DFT results

## ordered Pb₄MgTe₀.₅S₂.₅Se₂ (Amm2, no. 38)
HSE results
avg. NN distance (Te): 2.824 Å